{"compound": "WPd4", "space_group": "R-3m", "method": "r²SCAN", "a-axis length [angstrom]": 2.773, "c [angstrom]": 33.90, "density [g/cc]": 13.45, "average nearest-neighbor distance ⟨dNN⟩ [angstrom]": 2.745}
{"compound": "orthorhombic Sr2MgBi2", "space_group": "Cmc21", "method": "r²SCAN", "a-axis length [angstrom]": 4.872, "unit-cell parameter b [angstrom]": 18.21, "c [angstrom]": 8.107, "density [g/cc]": 5.703, "average nearest-neighbor distance ⟨dNN⟩ [angstrom]": 3.118}